Simulation summary

[DFT (PBEsol)] AgIn5S4Se4 (space group P-42m), Zr substituting for In (next to 2 S and 2 Se), on 1 of 10 sublattice sites: substitution energy E_sub = -1.05 eV
[WC] Al6P5Sb (space group P3m1), Se substituting for P (site 5 of 5), on 1 of 15 sublattice sites (remark: doubtful: it includes the strain energy of another functional's geometry): substitution energy E_sub = 0.48 eV
[DFT-LDA] MgFeBi2O6 (space group R3), Li substituting for Mg, 1 in 4 (remark: doubtful: it includes the strain energy of another functional's geometry): substitution energy E_sub = 0.16 eV
[r2SCAN meta-GGA] PbCl2-type calcium difluoride, Ti substituting for Ca, on 1 of 8 sublattice sites: substitution energy E_sub = 3.46 eV